crystal & space group & case & method & result \\
\hline
NbSnS$_4$ & #10 & ultrathin sheet, 1 ML & PBE+D3(BJ) & average distance from each atom to its closest neighbor 2.499 angstrom; thickness between the outermost atoms 2.917 angstrom; length of lattice vector a 3.504 angstrom; lattice parameter b 6.443 angstrom \\
(11$\bar{2}$0)-oriented GaBAsSb surface & #160 & 3.8 Å thin film & DFT (PBEsol) & average distance from each atom to its closest neighbor 2.157 angstrom; film thickness measured between the outermost atomic centers 2.602 angstrom; shortest interatomic distance 2.012 angstrom \\
(10$\bar{1}$0)-oriented TlIn surface & #166 & 6.0 Å thin film & DFT (PBE) & average distance from each atom to its closest neighbor 3.147 angstrom; film thickness measured between the outermost atomic centers 3.549 angstrom; shortest interatomic distance 3.059 angstrom \\
Sr$_2$NF & - & slab cut parallel to the (11$\bar{2}$0) plane, approximately 8 Å thick, {110} in cubic notation, with chlorine replacing the outermost fluorine & DFT (PBE) & average distance from each atom to its closest neighbor 2.495 angstrom; thickness between the outermost atoms 6.617 angstrom; shortest interatomic distance between a substituted site and the remainder of the film 3.106 angstrom \\